Calculations on tetragonal Pt5Au [P4/mmm] with revTPSS (remark: doubtful: it includes the strain energy of another functional's geometry) yield a formation energy of 0.03 eV/atom.